{"compound": "wurtzite HgS", "space_group": "P63mc, No. 186", "method": "PBEsol", "remark": "doubtful", "mean κ_lat (T = 300 K) [W/mK]": 1.760, "κL (⊥ c, 300 K) [W/mK]": 1.664, "isotropic average of the lattice thermal conductivity tensor at 300 K in the absence of isotopic disorder [W/mK]": 1.765}
{"compound": "ordered Cd0.25Hg0.25Zn0.5S", "space_group": "P-42m, No. 111", "system": "shear strain of +5.4% between the [110] and [001] directions", "method": "PET-OMAD-S (machine-learned potential)", "softest optical mode frequency at q = 0 (negative if unstable) [cm-1]": 40.69}